Calculations on PdTi$_9$O$_{20}$ (space group I$\bar{4}$) with r2SCAN+U yield a magnetic moment of 0.00 μB/atom.